Simulation summary

ordered In0.5Ga0.5Bi [P3m1] was studied in DFT-PBEsol, where its G_H equals 14.91 GPa, its modulus of elasticity (Hill average) equals 39.57 GPa, its single-crystal elastic constant C11 equals 59.93 GPa, its single-crystal elastic constant C12 equals 29.98 GPa, its single-crystal elastic constant C13 equals 23.83 GPa and its single-crystal elastic constant C33 equals 67.38 GPa.

Au2Pd3Zr [Cmmm] was studied in SevenNet-l3i5 (machine-learned potential), where its G_H equals 38.88 GPa, its modulus of elasticity (Hill average) equals 106.6 GPa, its isotropic Poisson ratio (VRH) equals 0.371, its longitudinal acoustic velocity (polycrystalline average) equals 3.826 km/s, its shear sound speed (polycrystalline) equals 1.733 km/s and its elastic Debye temperature θ_D equals 225.4 K.

AuCdI3 [C2/m] was studied in r2SCAN+D3(BJ), where its G_H equals 6.27 GPa, its modulus of elasticity (Hill average) equals 17.11 GPa and its isotropic Poisson ratio (VRH) equals 0.364.

Within PET-OMat-S (machine-learned potential), AgPd2Sn2 [P-3m1] is found to have a G_H of 23.89 GPa, a modulus of elasticity (Hill average) of 65.96 GPa, a single-crystal elastic constant C11 of 116.6 GPa, a single-crystal elastic constant C12 of 81.46 GPa, a single-crystal elastic constant C13 of 66.51 GPa and a single-crystal elastic constant C33 of 174.0 GPa.

Ca3CdRu2Zn6 [R3m] was studied in PET-OMAD-S (machine-learned potential), where its G_H equals 34.64 GPa, its modulus of elasticity (Hill average) equals 91.35 GPa, its highest Gamma-point phonon wavenumber of the calculated cell equals 248.4 cm^-1, its excess enthalpy over a mechanical mixture of R-3m Ca2RuZn3 and R-3m Cd2RuZn3 equals -35.92 meV/atom, its isotropic Poisson ratio (VRH) equals 0.319 and its longitudinal acoustic velocity (polycrystalline average) equals 4.448 km/s.

Within HSE06+D3(BJ), I8BrCl3 [P1] is found to have a G_H of 4.27 GPa, a modulus of elasticity (Hill average) of 11.10 GPa, a highest Gamma-point phonon wavenumber of the calculated cell of 341.9 cm^-1, an excess enthalpy over a mechanical mixture of P1 I2Br and P1 I2Cl of 4.065 meV/atom and an isotropic Poisson ratio (VRH) of 0.300.

Within MACE-MPA-0 (machine-learned potential), BCaO3 [P1] is found to have a G_H of 31.11 GPa, a modulus of elasticity (Hill average) of 79.44 GPa, an isotropic Poisson ratio (VRH) of 0.277, a longitudinal acoustic velocity (polycrystalline average) of 6.195 km/s, a shear sound speed (polycrystalline) of 3.441 km/s and an elastic Debye temperature θ_D of 491.6 K.

Within PET-OMat-S+D3(BJ) (machine-learned potential), Pt2S2Se4Sn [C2] (remark: doubtful: it relaxed to a cell whose proportions differ from the given one's by over 8%) is found to have a G_H of 20.24 GPa, a modulus of elasticity (Hill average) of 52.41 GPa and an isotropic Poisson ratio (VRH) of 0.295.

Within DFT-PBEsol, Hf3N6Na2Zr [Cm] is found to have a G_H of 90.53 GPa, a modulus of elasticity (Hill average) of 223.9 GPa, a highest Gamma-point phonon wavenumber of the calculated cell of 669.3 cm^-1, an excess enthalpy over a mechanical mixture of P-3m1 NaHf2N3 and P-3m1 NaZr2N3 of 0.541 meV/atom, an isotropic Poisson ratio (VRH) of 0.237 and a longitudinal acoustic velocity (polycrystalline average) of 5.599 km/s.

BaSr3S4 [Cmmm] was studied in PET-OMat-S+D3(BJ) (machine-learned potential), where its G_H equals 31.32 GPa, its modulus of elasticity (Hill average) equals 77.55 GPa, its isotropic Poisson ratio (VRH) equals 0.238, its longitudinal acoustic velocity (polycrystalline average) equals 4.850 km/s, its shear sound speed (polycrystalline) equals 2.843 km/s and its elastic Debye temperature θ_D equals 307.9 K.

Within SevenNet-0 (machine-learned potential), NiRh2Zn3 [P4/mmm] is found to have a G_H of 56.11 GPa, a modulus of elasticity (Hill average) of 152.2 GPa, a single-crystal elastic constant C11 of 229.7 GPa, a single-crystal elastic constant C12 of 156.6 GPa, a single-crystal elastic constant C13 of 154.9 GPa and a single-crystal elastic constant C33 of 201.4 GPa.

Al2Hf2Ni3Zn [P-4m2] was studied in PET-OMat-S (machine-learned potential), where its G_H equals 42.04 GPa, its modulus of elasticity (Hill average) equals 115.1 GPa, its single-crystal elastic constant C11 equals 215.0 GPa, its single-crystal elastic constant C12 equals 97.82 GPa, its single-crystal elastic constant C13 equals 125.8 GPa and its single-crystal elastic constant C33 equals 182.3 GPa.

MgGeN2 [R3m] was studied in PET-OMat-S (machine-learned potential), where its G_H equals 68.88 GPa, its modulus of elasticity (Hill average) equals 174.6 GPa, its single-crystal elastic constant C11 equals 238.7 GPa, its single-crystal elastic constant C12 equals 84.54 GPa, its single-crystal elastic constant C13 equals 49.46 GPa and its single-crystal elastic constant C33 equals 283.7 GPa.

Within DFT-r2SCAN, Cu3S2TaTe2 [Cmm2] is found to have a G_H of 24.90 GPa, a modulus of elasticity (Hill average) of 61.32 GPa, an isotropic Poisson ratio (VRH) of 0.231, a longitudinal acoustic velocity (polycrystalline average) of 3.421 km/s and a shear sound speed (polycrystalline) of 2.022 km/s.

AgY6Zn [I4/mmm] was studied in MACE-MPA-0 (machine-learned potential), where its G_H equals 23.12 GPa, its modulus of elasticity (Hill average) equals 59.03 GPa, its highest Gamma-point phonon wavenumber of the calculated cell equals 126.1 cm^-1, its excess enthalpy over a mechanical mixture of P4/mmm Y3Zn and P4/mmm Y3Ag equals 7.512 meV/atom, its isotropic Poisson ratio (VRH) equals 0.277 and its longitudinal acoustic velocity (polycrystalline average) equals 3.799 km/s.

Within BEEF-vdW, Li2O2Sr [I41/amd] is found to have a G_H of 37.49 GPa, a modulus of elasticity (Hill average) of 93.98 GPa, a single-crystal elastic constant C11 of 103.1 GPa, a single-crystal elastic constant C12 of 20.25 GPa and a single-crystal elastic constant C13 of 49.57 GPa.

Within PET-OMAD-S (machine-learned potential), CHfN2Zr2 [I4mm] is found to have a G_H of 151.5 GPa, a modulus of elasticity (Hill average) of 374.4 GPa, a single-crystal elastic constant C11 of 431.7 GPa, a single-crystal elastic constant C12 of 187.1 GPa, a single-crystal elastic constant C13 of 96.03 GPa and a single-crystal elastic constant C33 of 502.4 GPa.

Hf3PtS7Te [R3m] was studied in DFT-PBEsol, where its G_H equals 26.54 GPa, its modulus of elasticity (Hill average) equals 66.56 GPa, its single-crystal elastic constant C11 equals 80.70 GPa, its single-crystal elastic constant C12 equals 24.02 GPa and its single-crystal elastic constant C13 equals 26.23 GPa.

Br6PdPt [R-3] was studied in SOGGA, where its G_H equals 11.79 GPa, its modulus of elasticity (Hill average) equals 32.28 GPa, its single-crystal elastic constant C11 equals 54.04 GPa, its single-crystal elastic constant C12 equals 25.97 GPa, its single-crystal elastic constant C13 equals 35.62 GPa and its single-crystal elastic constant C33 equals 80.33 GPa.

Within PET-OMAD-S (machine-learned potential), half-Heusler CoSnTa is found to have a G_H of 79.38 GPa, a modulus of elasticity (Hill average) of 205.6 GPa, a single-crystal elastic constant C11 of 308.9 GPa, a single-crystal elastic constant C12 of 96.66 GPa, a single-crystal elastic constant C44 of 65.27 GPa and an isotropic Poisson ratio (VRH) of 0.295.

Within MACE-MPA-0 (machine-learned potential), LaMgNO [Pmc21] is found to have a G_H of 23.88 GPa, a modulus of elasticity (Hill average) of 65.54 GPa, an isotropic Poisson ratio (VRH) of 0.372, a longitudinal acoustic velocity (polycrystalline average) of 4.948 km/s, a shear sound speed (polycrystalline) of 2.231 km/s and an elastic Debye temperature θ_D of 292.9 K.

HgPb2I4 [C2/m] was studied in PET-OMAD-S (machine-learned potential), where its G_H equals 2.83 GPa, its modulus of elasticity (Hill average) equals 7.27 GPa, its isotropic Poisson ratio (VRH) equals 0.285, its longitudinal acoustic velocity (polycrystalline average) equals 1.287 km/s, its shear sound speed (polycrystalline) equals 0.706 km/s and its elastic Debye temperature θ_D equals 64.95 K.

Within SevenNet-l3i5 (machine-learned potential), RhCo5 [P4/mmm] is found to have a G_H of 74.12 GPa, a modulus of elasticity (Hill average) of 200.4 GPa, a single-crystal elastic constant C11 of 325.5 GPa, a single-crystal elastic constant C12 of 127.2 GPa, a single-crystal elastic constant C13 of 218.2 GPa and a single-crystal elastic constant C33 of 259.5 GPa.

ordered Ta0.5Nb0.5W [C2/m] was studied in SevenNet-l3i5 (machine-learned potential), where its G_H equals 55.58 GPa, its modulus of elasticity (Hill average) equals 155.2 GPa, its isotropic Poisson ratio (VRH) equals 0.396, its longitudinal acoustic velocity (polycrystalline average) equals 4.546 km/s, its shear sound speed (polycrystalline) equals 1.889 km/s and its elastic Debye temperature θ_D equals 247.0 K.

Within MACE-MPA-0 (machine-learned potential), AlCu2Ir [F-43m] is found to have a G_H of 38.75 GPa, a modulus of elasticity (Hill average) of 108.4 GPa, a single-crystal elastic constant C11 of 185.7 GPa, a single-crystal elastic constant C12 of 175.1 GPa, a single-crystal elastic constant C44 of 105.2 GPa and an isotropic Poisson ratio (VRH) of 0.399.

Mg2PbSe4Sn [P2/m] was studied in PET-MAD-S 1.6 (machine-learned potential), where its G_H equals 31.61 GPa, its modulus of elasticity (Hill average) equals 79.69 GPa, its isotropic Poisson ratio (VRH) equals 0.261, its longitudinal acoustic velocity (polycrystalline average) equals 4.083 km/s, its shear sound speed (polycrystalline) equals 2.324 km/s and its elastic Debye temperature θ_D equals 264.8 K.

Within PET-OMAD-S (machine-learned potential), Pd3Pt5 [Amm2] is found to have a G_H of 48.47 GPa, a modulus of elasticity (Hill average) of 136.3 GPa, a highest Gamma-point phonon wavenumber of the calculated cell of 221.6 cm^-1, an isotropic Poisson ratio (VRH) of 0.406, a longitudinal acoustic velocity (polycrystalline average) of 4.123 km/s and a shear sound speed (polycrystalline) of 1.637 km/s.

B2GaNP2 [P3m1] was studied in PET-OMAD-S (machine-learned potential), where its G_H equals 116.4 GPa, its modulus of elasticity (Hill average) equals 281.2 GPa, its single-crystal elastic constant C11 equals 330.0 GPa, its single-crystal elastic constant C12 equals 76.29 GPa, its single-crystal elastic constant C13 equals 62.74 GPa and its single-crystal elastic constant C33 equals 380.0 GPa.

AgCaLaPd [Amm2] was studied in MACE-MPA-0 (machine-learned potential), where its G_H equals 19.08 GPa, its modulus of elasticity (Hill average) equals 50.62 GPa, its isotropic Poisson ratio (VRH) equals 0.327, its longitudinal acoustic velocity (polycrystalline average) equals 3.464 km/s, its shear sound speed (polycrystalline) equals 1.757 km/s and its elastic Debye temperature θ_D equals 196.8 K.

cubic F2Sr [Fm-3m] (initial structure: Pnma) was studied in DFT-r2SCAN, where its G_H equals 35.79 GPa, its modulus of elasticity (Hill average) equals 92.73 GPa, its single-crystal elastic constant C11 equals 128.1 GPa, its single-crystal elastic constant C12 equals 49.17 GPa, its single-crystal elastic constant C44 equals 33.55 GPa and its isotropic Poisson ratio (VRH) equals 0.295. When F2Sr (Fm-3m) is measured, the shear modulus is 34.5 GPa, the Young's modulus is 90 GPa (cubic, 293 K, polycrystal average from single-crystal data), the C11 is 124 GPa (cubic, single crystal, 298 K), the C12 is 43 GPa (single crystal), the C44 is 31 GPa (single crystal) and the Poisson's ratio is 0.29 (cubic, polycrystal, 293 K).

ordered Sn0.2Ge0.4Si0.4 [R3m] was studied in SevenNet-l3i5 (machine-learned potential), where its G_H equals 29.00 GPa, its modulus of elasticity (Hill average) equals 74.79 GPa, its single-crystal elastic constant C11 equals 99.95 GPa, its single-crystal elastic constant C12 equals 39.95 GPa, its single-crystal elastic constant C13 equals 37.81 GPa and its single-crystal elastic constant C33 equals 102.0 GPa.

Mo2Al [I4/mcm] was studied in PET-MAD-S 1.6 (machine-learned potential), where its G_H equals 110.7 GPa, its modulus of elasticity (Hill average) equals 278.2 GPa, its single-crystal elastic constant C11 equals 320.1 GPa, its single-crystal elastic constant C12 equals 162.0 GPa, its single-crystal elastic constant C13 equals 99.54 GPa and its single-crystal elastic constant C33 equals 351.7 GPa.